Task: estimate the r²SCAN result for an In atom (with a share of the trapped electrons; neighbours O at 2.10, 2.12, 2.21 and 2.25 Å; H at 2.35 Å; nearest metal In at 2.99 Å; 1.93 Å from the defect) at an O vacancy with one H 2.5 Å away (charge -1; as H on metal; the missing O was bonded to 4 In; the metals nearest to the vacant site are In at 1.9 Å, In at 2.0 Å, In at 2.0 Å, In at 2.4 Å and In at 3.7 Å) in non-crystalline In–Ga–Zn oxide with [In]:[Ga]:[Zn] = 4:1:1 (remark: not checked against measurements; a learned potential made the glass; the structure isn't a minimum in HSE06; it may ionize in a larger cell; metals trap two of the electrons, and in HSE06 such forms are almost never as stable as charge +1; includes a lasting rearrangement of the glass; without the cell's charged background, about 0.2 eV higher per unit of positive charge; with the core hole its sign may differ).
Answer: initial-state In 1s binding-energy shift (relative to its element's mean in the defect-free film) 0.60 eV and initial-state In 1s binding-energy shift (relative to the same atom without the defect) 0.26 eV

Q: What does r²SCAN give for interstitial Mg diffusion in MoN (Pnma) (lattice constants b < c < a) (remark: not checked against measurements; the perfect host can distort, which makes this less sure)?
A: The migration barrier (along [010]) is 1.74 eV, the migration barrier (in all three dimensions) is 2.50 eV and the solution energy at the highest saddle (against bulk Mg) is 8.95 eV.

Task: estimate the r²SCAN result for an O atom (of a hydroxyl; neighbours Ga at 1.93 Å (which has 6 O), In at 2.08 Å (5 O); H at 1.011 Å; 1.01 Å from the defect) at an O vacancy holding two H (charge +2; as one H on metal and a hydroxyl; the missing O was bonded to 2 In and 2 Ga; nearest metals Ga at 1.8 Å, Ga at 1.9 Å, In at 2.7 Å, In at 3.2 Å and Ga at 3.5 Å) in amorphous oxide of In and Ga in the atomic ratio 2:1 (remark: such values missed their lab check; a learned potential made the glass; includes a lasting rearrangement of the glass).
Answer: quadrupole coupling C_Q of ¹⁷O 5.91 MHz and field-gradient asymmetry η 0.29

Task: estimate the HSE06 + transition-state theory with a kT/h prefactor result for an undercoordinated Si atom with three O neighbours near the interface in model 4 of SiO2 on Si(001) (3.3 Å into the amorphous SiO2 from interface 1, total charge 0, reaction: Si• + HF → Si-F + H) (remark: one path at one site in one model; the released atom ends up bonded, not free; the reactants have a lower arrangement; not checked against measurements).
Answer: log10 of the zero-point-corrected forward rate per second (at 125 °C) 4.9 and log10 of the zero-point-corrected forward rate per second (at 400 °C) 8.4

Q: What does r²SCAN give for an ordered alloy formed by replacing 1 out of every 16 Ge atoms with S in Ge (Fd-3m) (electrically neutral R3m cell of Ge15S, tensile test along [111], fully relaxed apart from the imposed strain)?
A: The transverse strain (along [1-10], at 15% tensile strain) is -2.3 %, the transverse strain (along [1-10], at 17.5% tensile strain) is -2.5 %, the transverse strain (along [1-10], at 20% tensile strain) is -2.7 % and the transverse strain (along [1-10], at 22.5% tensile strain) is -2.9 %.

Task: estimate the r²SCAN result for Ge substituting for Rh at the Σ5 (310)[001] symmetric tilt grain boundary in CsCl-type RhAl (substituting on the most compressed Rh site, one solute atom per 0.84 nm²) (remark: not checked against measurements).
Answer: segregation energy from a substitutional site in bulk RhAl (negative if bound) -0.51 eV

Q: What does ωB97M-V without VV10//ωB97X-D3(BJ) give for gaseous YCp2Br (name: bromobis(cyclopentadienyl)yttrium)?
A: The dipole moment is 3.81 D.

Task: estimate the r²SCAN ΔSCF result for an O atom (neighbours Ga at 1.88 Å (which has 4 O), Ga at 1.99 Å (4 O), Zn at 2.11 Å (4 O), Ga at 2.12 Å (4 O); 3.59 Å from the defect) at interstitial H (charge -1; as H on metal; nearest metals Ga at 1.6 Å, In at 2.1 Å, Zn at 2.9 Å, Zn at 3.4 Å and Zn at 3.4 Å) in non-crystalline In–Ga–Zn oxide with [In]:[Ga]:[Zn] = 1:2:1 (remark: not checked against measurements; a learned potential made the glass; usually not the lowest form at this charge; includes a lasting rearrangement of the glass; without the cell's charged background, about 0.2 eV higher per unit of positive charge).
Answer: core-level O 1s binding-energy shift (relative to its element's mean in the defect-free film) 0.70 eV

Task: estimate the r²SCAN result for an O atom (bonded to 1 In and 2 Ga; to 2 In and 1 Ga without the defect; 3.24 Å from the defect) at interstitial H (charge +1; as a hydroxyl; nearest metals Ga at 2.5 Å, In at 2.6 Å, Ga at 2.6 Å, Ga at 2.7 Å and In at 2.8 Å) in amorphous oxide of In and Ga in the atomic ratio 1:1 (remark: not checked against measurements; a learned potential made the glass; includes a lasting rearrangement of the glass; without the cell's charged background, about 0.2 eV higher per unit of positive charge; with the core hole its sign may differ).
Answer: initial-state O 1s binding-energy shift (relative to its element's mean in the defect-free film) -0.12 eV and initial-state O 1s binding-energy shift (relative to the same atom without the defect) 0.34 eV

Q: What does LAK on r²SCAN geometries give for an O atom (bonded to 2 In and 1 Zn; 3.45 Å from the defect) at an O vacancy (charge +2; the missing O was bonded to 2 In, 1 Ga and 1 Zn; nearest metals In at 2.0 Å, Ga at 2.1 Å, In at 2.6 Å, Zn at 2.8 Å and Zn at 3.2 Å) in non-crystalline In–Ga–Zn oxide with [In]:[Ga]:[Zn] = 3:1:2 (remark: such values missed their lab check; a learned potential made the glass; includes a lasting rearrangement of the glass)?
A: The quadrupole coupling C_Q of ¹⁷O is 4.79 MHz.

Task: estimate the rev-vdW-DF2 result for the band of the rock of CH3 bonded to Si (the highest in wavenumber of 3 such; 3 modes per cell) at the reacting site before the step O-SiMe3* + ZrCl4 → O-ZrCl3* + SiMe3Cl (earlier: SiMe3(NMe2) binds at O-H and loses NMe2 as HNMe2) on hydroxylated α-cristobalite SiO2(101) (single silanols, 4.9 OH/nm²) (1.6 nm² surface cell) (remark: such values missed their lab check in r2SCAN+rVV10).
Answer: harmonic wavenumber (intensity-weighted mean) 839 cm-1

Task: estimate the LAK on r²SCAN geometries result for an O atom (bonded to 3 Ga and 1 Zn; to 1 In and 3 Ga without the defect; 3.01 Å from the defect) at interstitial H (charge -1; as a hydroxyl; nearest metals Ga at 2.3 Å, Ga at 2.4 Å, In at 2.7 Å, In at 2.8 Å and In at 3.0 Å) in non-crystalline In–Ga–Zn oxide with [In]:[Ga]:[Zn] = 2:3:1 (remark: such values missed their lab check; a learned potential made the glass; metals trap two of the electrons, and in HSE06 such forms are almost never as stable as charge +1; includes a lasting rearrangement of the glass).
Answer: quadrupole coupling C_Q of ¹⁷O 1.97 MHz

Task: estimate the TASK result for the arsenic vacancy (V_As) close to the interface of gallium-terminated GaAs(001) with HfO2 (IF 1, upper cation-terminated (001) GaAs face against HfO2, depth 7.6 Å in GaAs, NN: 4 Ga) (remark: one site in one model; the defect moves or rebonds away from this site; the same calculation in HSE06 missed its lab check).
Answer: transition level above valence band of GaAs (-1/-3) 1.12 eV

Task: estimate the r²SCAN-D4/SMD//B3LYP-D4 result for the aqueous oxidation of the Si-Si bond of SiH2-SiH2 in the ring SiH2(SiH2)4 (a cluster model of amorphous silicon) by peracetic acid (3 more waters included explicitly, 1 mol dm⁻³ etchant, oxidation proceeds stepwise) (remark: this method missed its lab check).
Answer: Gibbs energy barrier at 25 °C (largest rise from the reactants or any minimum reached first) 81.2 kJ/mol and log10 of the Eyring rate per bond in s⁻¹ (25 °C, 1 mol/L of etchant) -1.4

Task: estimate the HSE06 on r²SCAN geometries result for a Zn atom (bonded to 3 O; 2.99 Å from the defect) at an O vacancy with one H 2.8 Å away (charge -1; as H on metal; the missing O was bonded to 1 Ga and 2 Zn; the metals nearest to the vacant site are Zn at 1.5 Å, Ga at 1.6 Å, Zn at 1.9 Å, Zn at 3.2 Å and Zn at 3.5 Å) in amorphous Ga-Zn oxide (Ga:Zn = 1:5) (remark: such values missed their lab check; a learned potential made the glass; metals trap two of the electrons, and in HSE06 such forms are almost never as stable as charge +1).
Answer: quadrupole coupling C_Q of ⁶⁷Zn 57.5 MHz

Q: What does DD-PBE0 on HSE06 geometries give for a Ni atom occupying a Ti lattice site in anatase (TiO2) (charge -2, spin 1, about D2d symmetry, nucleus: O with 2 Ti at 1.83 to 1.91 Å and 1 Ni at 2.01 Å, 2.01 Å from the atom with the most spin, mean of 4 alike)?
A: The isotropic ¹⁷O hyperfine coupling a is -23.7 MHz, the axial ¹⁷O hyperfine coupling b (A∥ = a + 2b) is -3.22 MHz, the quadrupole coupling eQVzz/h of ¹⁷O is -1.31 MHz and the net spin on the atom (in its Voronoi cell) is 0.032 electrons.

Task: estimate the binary-encounter-Bethe (BEB) theory on G0W0 levels//ωB97X-D3(BJ) result for gaseous MnI(CO)5 (name: pentacarbonyliodomanganese) (remark: not checked against measurements).
Answer: peak total electron-impact ionization cross section 23.4 Å² and electron energy at the peak of the ionization cross section 86 eV

Q: What does harmonic transition-state theory on RPBE//rev-vdW-DF2 give for the surface reaction CH3NCH_ads → CH3N_ads + CH_ads at the Co/Si-terminated (110) surface of CoSi2?
A: The log10 of the forward rate constant in s⁻¹ (200 °C) is 0.9, the log10 of the forward rate constant in s⁻¹ (300 °C) is 2.9, the log10 of the forward rate constant in s⁻¹ (400 °C) is 4.3 and the log10 of the backward rate constant in s⁻¹ (300 °C, per site at unit coverages) is -1.7.

Q: What does transition-state theory with Eckart tunneling on ωB97M-V//ωB97X-D3(BJ) give for the vapor-phase protolysis Rh(hfac)(CO)2 + HCl -> RhCl(CO)2 + Hhfac (Hhfac: hexafluoroacetylacetone (enol), hfac: hexafluoroacetylacetonate) (remark: this method missed its lab check on rates)?
A: The log10 of the reaction probability per collision (100 °C, high-pressure limit) is -11.4, the log10 of the reaction probability per collision (200 °C, high-pressure limit) is -9.7, the log10 of the reaction probability per collision (300 °C, high-pressure limit) is -8.6 and the log10 of the reaction probability per collision (400 °C, high-pressure limit) is -7.8.

Q: What does r²SCAN+rVV10 give for the ZrN(100) surface carrying 4.8 adsorbed sulfur atoms per nm², with no adsorbates beforehand (0.84 nm² supercell) (remark: a rebuilt layer, which a real surface needn't reach)?
A: The work function is 5.23 eV and the change in work function from the unmodified surface is 2.95 eV.

Q: What does HSE06 give for interstitial Si near the interface of HfO2/SiO2 on Si(001) (2.5 Å into the amorphous HfO2 from interface 2, the first interface of SiO2 with HfO2, bonded to 1 Hf + 3 O at charge +2, bonded to 1 Hf + 3 O at charge 0) (remark: one site in one model; a metastable level; not converged with the cell's size; this method missed its lab check; includes rebonding)?
A: The mass-weighted displacement ΔQ between the charge states (+1/0) is 14.8 amu^½ Å.

Task: estimate the HSE06 on r²SCAN geometries result for an O atom (bonded to 2 Ga and 1 Zn; 2.95 Å from the defect) at an O vacancy (charge +2; the missing O was bonded to 3 Ga; nearest metals Ga at 2.3 Å, Ga at 2.4 Å, Ga at 2.7 Å, Zn at 2.9 Å and Ga at 3.1 Å) in amorphous oxide of Ga and Zn in the atomic ratio 2:1 (remark: such values missed their lab check; a learned potential made the glass; includes a lasting rearrangement of the glass).
Answer: quadrupole coupling C_Q of ¹⁷O 5.64 MHz

Q: What does HSE06 on r²SCAN geometries give for an O atom (bonded to 1 Ga and 3 Zn at 1.89 to 2.09 Å) (the 2nd highest in coupling of 3 such) in amorphous oxide of Ga and Zn in the atomic ratio 1:2 (melt-quench model no. 5, without defects) (remark: such values missed their lab check; a learned potential made the glass)?
A: The quadrupole coupling C_Q of ¹⁷O is 2.34 MHz.

Q: What does DD-PBE0 + transition-state theory with r²SCAN prefactors give for hydrogen interstitial defect in amorphous In-Ga-Zn oxide of metal composition In:Ga:Zn = 1:3:2 (N = 168 atoms, sample 3) (remark: a learned potential made the glass; the activation energy is too high, to judge by measurements)?
A: The activation energy of the defect's diffusivity (charge +1, 100 to 400 °C) is 1.52 eV and the log10 of the diffusivity's Arrhenius prefactor in cm²/s (charge +1, 100 to 400 °C) is -2.4.

Task: estimate the r²SCAN result for Ni at an interstitial site in Ga3AlP4 (P-43m) (ordered phase of the alloy) (remark: a lower state may be missing).
Answer: unpaired electrons (charge +1) 1, unpaired electrons (charge 0) 0.0 and local moment on the Ni atom (charge +1, in its PAW sphere) 0.61 μB

Task: estimate the r²SCAN result for an O atom (bonded to 1 In and 2 Ga at 1.85 to 2.10 Å) in non-crystalline In–Ga–Zn oxide with [In]:[Ga]:[Zn] = 1:4:1 (melt-quench model no. 6, without defects) (remark: such values missed their lab check; a learned potential made the glass).
Answer: quadrupole coupling C_Q of ¹⁷O 6.18 MHz and field-gradient asymmetry η 0.11

Q: What does HISS give for the H-vacancy pair (H_i–V_Ga) in monoclinic Ga2O3 (at the Ga site with 4 O neighbors (average distance 1.84 Å), spin moment 1 μB in the -1 charge state and 0 μB in the -2 charge state, with the -2 charge state in a metastable structure) (remark: this method missed its lab check)?
A: The transition level above valence band (-1/-2) is 2.91 eV and the transition level below conduction band (-1/-2) is 2.48 eV.

Task: estimate the RPBE on r²SCAN geometries result for a Ta atom occupying a Pd lattice site in Pd2Si (P-62m) (most stable of the symmetry-inequivalent sites) (remark: not checked against measurements).
Answer: solution energy (against bulk Ta and bulk Pd) 1.10 eV

Task: estimate the PBEsol result for polar orthorhombic (Pca21) HfO2 with Gd on 12.5% of the cation sites and compensating vacancies on 3.12% of the O sites ((111) film at 0% biaxial strain, one quasi-random Hf28Gd4O62 cell, single domain, axis 1 the long one and 3 along the polarization as counted from fluorite) (remark: not checked against measurements).
Answer: elastic constant C11 320 GPa, elastic constant C22 366 GPa, elastic constant C33 368 GPa, elastic constant C23 129 GPa, elastic constant C13 111 GPa and elastic constant C12 140 GPa

Task: estimate the r²SCAN+rVV10 result for the band of the symmetric N-C stretch of CH3 bonded to N (one mode per cell) at the reacting site after the step SiMe3(NMe2) → SiMe3* + NMe2* on bare (110) facet of GaAs (1.4 nm² surface cell) (remark: not checked against measurements; the product may have lower forms).
Answer: infrared intensity (per cell, field normal to the surface) 18 km/mol

Task: estimate the rev-vdW-DF2 result for one Ag atom replacing an Si atom in the topmost plane of the C54-TiSi2(131) surface terminated by both Si and Ti (unit cell with a < b < c) (remark: this method missed its lab check on pure metals).
Answer: substitution energy (Ag taken from solid Ag, Si returned to solid Si) 1.01 eV and segregation energy (from the like site 4.6 Å deep, negative if this site is favored) -1.22 eV

Q: What does ωB97M-V/SMD//B3LYP-D4 give for the HF-assisted oxidation by H2O2 in water of the Ge-Si bond in a GeH2(OH)-SiH3 cluster representing SiGe (multi-step oxidation pathway, 3 extra explicit waters, 1 mol L⁻¹ pre-associated etchant) (remark: this method missed its lab check; no saddle was found, so a constrained structure stands in for it)?
A: The Gibbs energy of the first transition state relative to the separated reactants (Si-F forms, 25 °C) is 77.2 kJ/mol.